Simulation summary

SnS2 in P-31c by r2SCAN+rVV10 → energy barrier for interlayer sliding 0.26 meV/Å², sliding energy barrier (higher value if there are two interlayer gaps) 0.26 meV/Å²
NiMnSn2O6 in R-3 by r2SCAN+U (remark: the magnetic order is undecided) → net magnetization 0.0 μB per atom
hexagonal La2O3 in P-3m1 by DD-RSH-CAM with spin-orbit coupling → calculated DD-RSH-CAM minimum direct gap minus fundamental gap 0.16 eV
Ag37Bi2 in C2/m by DFT (r2SCAN) → net magnetization 0.0 μB per atom
Cd2SCl2 in P-3m1 by r2SCAN+rVV10 → modulus of elasticity in shear 17 GPa, Young's modulus 43 GPa
Ni15CrSi8O32 in C2/m by r2SCAN+U → formation energy -2.1 eV/atom
Sc4O4(OH)2Se(0001) slab in R-3m by HSE06, as a correction to r2SCAN+rVV10 → HSE06 ionisation potential (IP) for the lowest-energy facet 1.71 eV, electron affinity (EA) from the HSE06 hybrid functional -0.40 eV
BiCdO2Br in Amm2 by r2SCAN+D4 → modulus of elasticity in shear 22 GPa, Young's modulus 57 GPa
PbCu4Au3O12 in P2 by DFT (r2SCAN) → maximum atomic magnetic moment μ_max 0.88 μB, magnetization 0.00 T, abs(P(EF)) 0.00 %, ferromagnetic stabilization energy relative to the lowest competing magnetic order -24 meV per magnetic atom
CaHgCdF6 in P-6 by r2SCAN+rVV10 → theoretical density 7.15 g/cm^3, ΔE vs. competing phases 8 meV per atom, E_coh per atom 3.89 eV/atom
cubic Ti3Sb by DFT (r2SCAN) → formation energy -0.4 eV/atom
La5NSe4(10-1) slab in C2/m by DFT (r2SCAN) → r2SCAN molecular adsorption energy of NH3 -0.77 eV